DFT results

At the PBEsol+DMFT level, the (11-20) facet of V₄AlC₂P (P-6m2, no. 187) (film thickness 4.4 Å) shows a largest long-lived d-shell local moment in the paramagnetic state of 0.262 μ_B, a max. d-shell μ_inst of 1.819 μ_B and a quasiparticle mass enhancement of 1.225.